amorphous indium gallium zinc oxide with an atomic ratio of In:Ga:Zn = 10:1:1, O atom (bonded to 3 In and 1 Zn at 2.00 to 2.28 Å), defect-free, quenched sample 7 | HSE06 on r²SCAN geometries (remark: such values missed their lab check; a learned potential made the glass) | ¹⁷O C_Q 2.53 MHz
ZrSiO4 (space group I41/amd), lanthanum–nitrogen complex (La_Zr–N_O), charge 0, spin 1, about Cs symmetry, nucleus: Si with 3 O at 1.58 to 1.60 Å and 1 N at 1.79 Å, 1.79 Å from the atom with the most spin | PBEsol on HSE06 geometries (remark: the ground state is unsure) | spin-up minus spin-down electron count in the atom's Voronoi cell 0.003 electrons
monoclinic ZrO2 (space group P21/c), lanthanum–vacancy complex (La_Zr–V_O), charge +2, spin 1/2, on the O site with 3 Zr at a mean 2.09 Å, about C1 symmetry, nucleus: Zr with 7 O at 2.07 to 2.22 Å, 4.37 Å from the atom with the most spin | PBEsol on HSE06 geometries (remark: the isotropic part lacks core polarization) | ⁹¹Zr anisotropic hyperfine coupling constant b (A∥ = a + 2b) -1.06 MHz
single Al atom adsorbed at the B step edge (triangular microfacet) of Zn(0001) | transition-state theory on r²SCAN+rVV10 (remark: this method missed its lab check on barriers; the adatom is metastable, as it's lower once it enters or rearranges the surface; the saddle is unconfirmed) | hopping rate per path for step descent at 25 °C 1.9e+07 s⁻¹ | hopping rate per path for step descent at 100 °C 2.2e+08 s⁻¹ | hopping rate per path for step descent at 250 °C 3.6e+09 s⁻¹ | hopping rate per path for step descent at 400 °C 1.7e+10 s⁻¹
bare Nb(110) substrate, ordered monolayer of the carboxylic acid C7H6O2 (R-COOH → RCOO* + ½ H2, R = phenyl), 5.21 molecules per nm², 2 per cell | rev-vdW-DF2 (remark: not checked against measurements) | work function of the bare surface 4.70 eV
IrO2 (space group P42/mnm), V on Ir's site, rich limits set by the pure elements or spontaneous vacancies, ignoring other compounds | optB86b-vdW on r²SCAN geometries (remark: not checked against measurements) | defect formation energy of dissolved V, Ir-rich chemical potentials, bulk V reference -4.61 eV | defect formation energy of dissolved V, O-rich chemical potentials, bulk V reference -7.45 eV
F absorbed interstitially just beneath the Ti5Si3(0001) surface with Si/Ti termination, the most weakly bound atom of an adsorbed layer of 4.2 F atoms/nm² (2 per cell), with the others left on the surface, most stable site up to 2.15 Å deep | RPBE on rescaled rev-vdW-DF2 geometries (remark: the same calculation in rev-vdW-DF2 missed its lab check on pure metals; run without spin, though it may be magnetic) | energy with respect to surface-adsorbed F 1.13 eV
4H-SiC, titanium–hydrogen complex (Ti_Si–H_i), 4H polytype, charge 0, spin 1/2, on the quasi-cubic site of Si, about Cs symmetry, nucleus: Si with 4 C at 1.88 to 1.91 Å, 3.39 Å from the atom with the most spin | PBEsol on HSE06 geometries (remark: this charge is never the stable one; the isotropic part lacks core polarization) | ²⁹Si isotropic hf coupling (Axx + Ayy + Azz)/3 -14.3 MHz | ²⁹Si anisotropic HFCC A_aniso (A∥ = A_iso + 2A_aniso) -0.90 MHz
PtAl2 (space group Fm-3m), fluorite-type structure, in hydrostatic tension | r2SCAN | relative volume change at 0.8% mean linear strain 2.4 % | relative volume change at 2% mean linear strain 6.1 % | relative volume change at 4% mean linear strain 12.5 % | relative volume change at 6% mean linear strain 19.1 % | relative volume change at 8% mean linear strain 26.0 % | relative volume change at 10% mean linear strain 33.1 %
the reaction Cu(P(CH3)3)(Cp)* → Cu(P(CH3)3)* + (Cp)* on Al-terminated θ-CuAl2(001) precovered with 3.3 (Cp) per nm², 1.83 nm² cell | harmonic transition-state theory on rev-vdW-DF2 (remark: this method missed its lab check on clean surfaces' barriers; the barrier may be far too high, as the path may not begin at the reactant's lowest pose; the surface itself rearranges; the layer rearranges into a higher form than its reference, and a lower one may exist; the search may have missed a lower arrangement of the layer; may be too fast, as any rise to the separated fragments isn't counted) | decadic logarithm of the forward rate coefficient in s⁻¹ at 200 °C 5.6 | decadic logarithm of the forward rate coefficient in s⁻¹ at 300 °C 6.5 | decadic logarithm of the forward rate coefficient in s⁻¹ at 400 °C 7.1
amorphous In-Ga-Zn oxide (In:Ga:Zn = 5:1:3), O atom (of a hydroxyl; neighbours In at 2.25 Å (which has 3 O), In at 2.27 Å (6 O), In at 2.34 Å (6 O); H at 0.986 Å; 0.99 Å from the defect) at interstitial H (charge -1; as a hydroxyl; nearest metals In at 2.3 Å, Zn at 2.5 Å, In at 2.5 Å, In at 2.7 Å and Zn at 3.0 Å) | HSE06 on r²SCAN geometries (remark: such values missed their lab check; a learned potential made the glass; metals trap two of the electrons, and in HSE06 such forms are almost never as stable as charge +1; includes a lasting rearrangement of the glass) | ¹⁷O C_Q -4.07 MHz | asymmetry parameter η of the electric field gradient tensor 0.14
otherwise H-passivated Ge(001)-2×1 surface, reaction Si(SiH3)4(g) → Si(SiH3)3* + SiH3* (dissociative adsorption) at the two atoms of one dimer (bare Ge and bare Ge), 2.56 nm² cell | transition-state theory on HSE06-D3(BJ)//r²SCAN+rVV10 (remark: r2SCAN+rVV10 missed its lab check on barriers; a lower path may exist) | log10 k (s⁻¹) for barrier crossing from the adsorbed state, 300 °C 5.1 | log10 k (s⁻¹) for barrier crossing from the adsorbed state, 400 °C 6.2 | log10 k (s⁻¹) for barrier crossing from the adsorbed state, 500 °C 6.9
TaB2 (space group P6/mmm), beryllium diffusing by the vacancy mechanism, on Ta's site, paired with a vacancy of Ta | RPBE on r²SCAN geometries (remark: not checked against measurements) | solute–vacancy binding energy (positive = attractive) 0.47 eV
polar Pca2₁ phase of HfO2 with 6.25 cat.% Sr and 12.5 cat.% Nb, stress-free, one quasi-random Hf26Nb4Sr2O64 cell, single domain, axis 1 the long one and 3 along the polarization as counted from fluorite | LDA (remark: not checked against measurements) | piezoelectric coefficient d33 -1.2 pm/V | piezoelectric coefficient d31 -2.8 pm/V | piezoelectric coefficient d32 -2.6 pm/V | piezoelectric coefficient d15 -0.7 pm/V | piezoelectric coefficient d24 10.7 pm/V | thin-film piezoelectric coefficient d33,f along c, substrate-clamped -2.99 pm/V
wurtzite ZnO (space group P63mc), V on Zn's site, charge +1, 2 unpaired electrons, no free-carrier scattering, 1e20 defects/cm³ | HSE06 (partly with r²SCAN force constants) + T-matrix and Boltzmann transport (remark: the same calculation in r2SCAN missed its lab check on dopants that give free carriers; the defect's scattering is probably a little low; leaves out scattering by the defect's spin or reorientation; the longest shear waves are probably too slow) | average inverse phonon lifetime due to defects at 0.5 THz 0.0094 ns⁻¹ | average inverse phonon lifetime due to defects at 1 THz 0.099 ns⁻¹
O_i defect in amorphous In-Ga oxide, cation ratio In:Ga = 1:2, at a site where it rests at charge 0 as a peroxide ion, with O bonded to Ga at 1.93 Å, In at 2.58 Å, and O bonded to In at 2.09 Å, In at 2.22 Å | r2SCAN (remark: a learned potential made the glass; not checked against measurements, and a related check on crystals missed; a single hole may be bound too weakly; one site in one model) | double acceptor level (−1/−2) below Ec 1.23 eV | double acceptor level (−1/−2) above Ev 0.48 eV
adsorbate-free Rh(111), band of the twist of NH2 bonded to two Rh (2 modes per cell) at the reacting site after the step N2H4 → NH2* + NH2* (N2H4 dissociates at its N-N bond), 1.0 nm² cell | PBEsol (remark: not checked against measurements; the product may have lower forms) | surface-normal component of the infrared intensity per cell 0.0 km/mol
hydroxylated α-Al2O3(0001) slab bearing 15.3 bridging OH per square nanometer of surface, band of the bend of OH bonded to two Al (mixed with the rock of CH3 bonded to Si; the lower in wavenumber of 2 such; 2 modes per cell) at the reacting site before the step O-H* + O-SiMe2(NMe2)* → (O)2SiMe2* + HNMe2 (earlier: SiMe2(NMe2)2 binds at O-H and loses NMe2 as HNMe2), 1.4 nm² cell | rev-vdW-DF2 (remark: not checked against measurements) | surface-normal component of the infrared intensity per cell 19 km/mol
Ni_i in amorphous HfSiO4, charge +2, Fermi level at mid-gap, mean over cells' lowest sites | HSE06 on r²SCAN geometries (remark: not checked against measurements; a learned potential made the glass) | solution energy with a gas-phase Ni atom as reference -3.31 eV
H interstitial in amorphous In-Si-Zn-O (In:Si:Zn = 3:1:2), 145-atom sample no. 2 | r2SCAN (remark: a learned potential made the glass; not checked against measurements) | average site energy over all O sites, referenced to the lowest-energy configuration found, q = +1 0.93 eV | σ(E) across all O sites at charge +1 0.45 eV
adsorbed SiCl4 → adsorbed SiCl3 + adsorbed Cl on Ni/Si-terminated NiSi(111) bearing 1.3 iPr-amd ligands per nm², 1.54 nm² cell, iPr-amd: N,N'-diisopropylacetamidinate | harmonic transition-state theory on RPBE//rev-vdW-DF2 (remark: DFT didn't follow the whole path; may be too fast, as any rise to the separated fragments isn't counted; the reactant is unbound in this method, so this means little) | decadic logarithm of the forward rate coefficient in s⁻¹ at 200 °C -4.5 | decadic logarithm of the forward rate coefficient in s⁻¹ at 300 °C -1.6 | decadic logarithm of the forward rate coefficient in s⁻¹ at 400 °C 0.4
Ag substituted at the Mo position in non-crystalline Mo2C, mean over sites | r2SCAN (remark: not checked against measurements; a learned potential made the glass) | substitutional formation energy referenced to bulk Ag and bulk Mo 1.95 eV
beta-Si3N4, rhodium interstitial, charge -2, spin 1/2, about C3h symmetry | PBEsol on HSE06 geometries (remark: this charge is never the stable one) | total nitrogen spin population 0.49 electrons | total rhodium spin population 0.29 electrons | total silicon spin population 0.22 electrons
HBr-mediated Ga–Sb bond scission in the GaSb model cluster Ga(OH)2(H2O)-SbH2 in water, 3 further explicit waters, etchant at 1 mol/L, its parts already together, a path on which the metal first binds the new group | PBE0-D3(BJ)/SMD//B3LYP-D4 (remark: this method missed its lab check; includes the metal's uptake of water; the metal may hold too few waters) | Gibbs energy ΔG of the post-reactive complex relative to the reactants at infinite separation (25 °C) -19.1 kJ/mol
fluorinated (-111) surface of monoclinic ZrO2 with 18.0 F atoms per nm², reaction Zr(N2H4)2* + 4 F* → Zr vacancy + ZrF4(N2H4)2(g) at a top Zr atom (originally bonded to 6 F; already out on the surface, 6.4 Å from its lattice site), in a rebuilt form of the surface, 1.33 nm² cell | ωB97M-V//r²SCAN+rVV10 (remark: not checked against measurements; includes a rearrangement of the surface; the surface has many rebuilt forms, and lower ones may exist; the surface is metastable, as it has a lower form) | E_des(etch product) 3.80 eV
shorted Hf0.5Zr0.5O2-based FeCAP (Pca21 phase, (001) orientation) with CoSi2(001) electrodes terminated by silicon, 8 cation planes thick, ordered alloy, fluorite-type CoSi2 strained to fit the film, abrupt single-domain model, polarization counted from cubic fluorite, with 1/2 F added for each outermost cation at its top interface, polarized toward the top interface | r²SCAN+rVV10 (remark: not checked against measurements; the electrode is strained by up to 5.1%) | electric field in the film perpendicular to the interfaces (positive in the polarisation direction) -0.1 MV/cm
a-SiO2 (4.1 OH/nm²), band of the Si-O stretch of OH bonded to Si (mixed with the bend of OH bonded to Si; motion of the slab's own bonds; the higher in wavenumber of 2 such; one mode per cell) at the reacting site before the step O-H* + O-SiCl3* → (O)2SiCl2* + HCl (earlier: SiCl4 binds at O-H and loses Cl as HCl), 1.5 nm² cell | rev-vdW-DF2 (remark: one small patch, and a learned potential made the glass) | average length of the stretching bonds 1.609 angstrom
amorphous In-Ga-Zn oxide (In:Ga:Zn = 2:1:2), O atom (bonded to 2 In and 1 Ga; 3.89 Å from the defect) at interstitial H (charge +1; as a hydroxyl; nearest metals In at 2.6 Å, In at 2.7 Å, Ga at 2.7 Å, In at 2.8 Å and In at 3.0 Å) | r2SCAN (remark: such values missed their lab check; a learned potential made the glass; the sign means little, as η is near 1) | ¹⁷O C_Q 3.92 MHz | asymmetry parameter η of the electric field gradient tensor 0.94
single B adatom on bare CoSi2(111), ending in a Si-Co-Si trilayer | RPBE (remark: not checked against measurements; it lies within the top layers, so is no ordinary adatom) | E_ads (vs. isolated atom, negative = bound) -5.626 eV
[Zr(C4H5NO4)(OH)2(H2O)2]⁰(aq), pentagonal bipyramidal, singlet, ligand bound by 1 amine N and 2 carboxyl O; ligand, in any protonation state: iminodiacetate | ωB97M-V/SMD//B3LYP-D4 with 12 explicit outer waters | combined IAO charge of all outer-sphere H2O molecules -0.01 e
Sc at the Σ3 (112)[1-10] symmetric tilt grain boundary (coherent twin) in bcc Mo, substituting for Mo, 2.74 solute atoms per nm² | PBEsol + Landauer transport (remark: the same calculation in r2SCAN missed its lab check on pure metals' clean boundaries; the solute hardly binds there; the solute's site lies off the boundary plane; may not be converged) | increase in resistance-area product over the clean boundary 0.159 fΩ m² | AR 0.807 fΩ m² | average electron reflection coefficient 50.0 % | Landauer conductance per unit area 0.6195 ×10¹⁵ S/m²
low-density a-InGaZnO4 (ρ = 4.75 g/cm³), O atom (neighbours Ga at 1.83 Å (which has 4 O), Ga at 1.96 Å (5 O), In at 2.10 Å (6 O)), defect-free, quenched sample 6, 1 eV broadening, energy scale calibrated to ZnO's measured peak | r²SCAN with half a core hole (remark: not checked against measurements; a learned potential made the glass) | σ_peak (O K-edge absorption, 1st of 3 peaks) 1.08 Mb | O K-edge XAS intensity at the top of peak 2 of 3 (as a cross section) 1.04 Mb | σ_peak (O K-edge XAS, peak 3 of 3) 0.75 Mb